Zn8Hg2SeS5Te4 (R3m) | PET-OMAD-S (machine-learned potential) | volume per atom 24 Å3/atom
Pt8GeSi3 (C2/m) | rSCAN | density of states N(E) averaged over approximately EF ± 0.4 eV 0.256 states/eV per atom